DFT (r2SCAN) predicts that Pb4Cd2S3Se3 [C2/m] (+0.75% uniaxial strain along [010]) has a min. optical phonon freq. at Γ (imag. as negative) of -38.94 1/cm.
B1WC predicts that Li1 Na1 O4 Si1 Sr1 [No. 82] (-2% biaxial strain in the (001) plane) has a theoretical min. direct gap of 6.564 eV.
r2SCAN+rVV10 predicts that CsNaMoCl₆ (cesium sodium molybdenum chloride) [No. 149] (-2.4% biaxial strain in the (0001) plane) has a total magnetic moment per atom of 0.22 μB per atom.
DFT (LDA) gives MgCd2ZnS2O2 [Pm] a mean atomic volume of 17.4 A^3/atom.
DFT (r2SCAN) gives AgCoPd₂As₂ (silver cobalt palladium arsenide) [No. 115] a mean atomic volume of 15.7 A^3/atom.
hybrid DFT (HSE06) gives CaMg2Pt3 [P4/mmm] (remark: without LO-TO splitting) an ω_max(Γ) of 322 1/cm.
DFT (r2SCAN) predicts that Zn5MgS6 [C2/m] has a mean atomic volume of 16.5 A^3/atom.
DFT (PBEsol) gives Ti₇NbC₄ (titanium niobium carbide) [No. 160] an enthalpy of formation of -0.70 eV per atom.
DD-r2SCANH+SOC predicts that Rb2InBiIBr5 [P1] (on the lattice of K2InBiIBr5) has a theoretical band gap Eg of 0.75 eV.
DFT (r2SCAN) gives Ti2CuAl3 [R-3m] (+1.5% biaxial strain in the (11-20) plane) (remark: without LO-TO splitting) an ω_max(Γ) of 524 1/cm.
hybrid DFT (HSE06) gives MgHg₂S₃ (magnesium mercury sulfide) [No. 9] a min. optical phonon freq. at Γ (imag. as negative) of 27.30 1/cm.
DFT (r2SCAN) predicts that Al7P4SbAs2 [P1] (remark: doubtful) has a CBM effective mass of 0.32 m_e.
HISS gives MoTiAl2 [P4/mmm] a theoretical band gap Eg of 0.00 eV.
DFT (PBEsol) predicts that NbAg intermetallic [No. 129] has a D(E) averaged from about 0.2 eV below to about 0.2 eV above EF of 0.745 states/eV per atom.
DFT (PBEsol) predicts that Ru₄CuAl₅ intermetallic [No. 187] has a min. optical phonon freq. at Γ (imag. as negative) of 58.63 1/cm, a basal-plane resistivity due to electron-phonon scattering at 300 K of 20.64 micro-ohm cm, a ρph(300 K) along c of 5.654 micro-ohm cm, an electron-phonon coupling constant λ of 0.306 and a mean free path le of conduction electrons at 300 K of 9.896 nm.
r2SCAN+SOC gives Ca₃Hf₂ZrN₆ (calcium hafnium zirconium nitride) [No. 12] a hole effective mass (harmonic mean over directions) of 0.415 m_e.